* perovskite cell of 8 SrTiO₃ units with co-substitution of 1 Sr by Na and 1 Ti by Nb, single SQS realization, lattice and atoms fully relaxed at zero pressure, Cm, axes a_pc ≤ b_pc ≤ c_pc: DFT-LDA (remark: not checked against measurements) lattice parameter along the a axis 3.851 Å, b-axis length 3.866 Å, length of lattice vector c 3.866 Å, volume per formula unit 57.56 Å3, average bond angle at anions shared by neighboring octahedra 168.8 deg, largest cell-angle deviation Δθ_max from 90° 0.1 deg
* rock salt-type GaN:Zn,Sn (8.33% Zn, 8.33% Sn, relative to all cations), fully relaxed, single Ga₄₀Zn₄Sn₄N₄₈ SQS: DFT (PBEsol) (remark: not checked against measurements) cell parameter a 4.266 Å
* planar-constrained hexagonal h-GaN with 4.17% of the cations replaced by Be and 4.17% by Ge, fully relaxed, single Ga₄₄Be₂Ge₂N₄₈ SQS: DFT-LDA (remark: not checked against measurements) cell parameter a 3.253 Å, unit-cell dimension along the c axis 4.699 Å
* rock salt-type GaN:Be,Sn (8.33% Be, 8.33% Sn, relative to all cations), fully relaxed, single Ga₄₀Be₄Sn₄N₄₈ SQS: r2SCAN+rVV10 (remark: not checked against measurements) cell parameter a 4.247 Å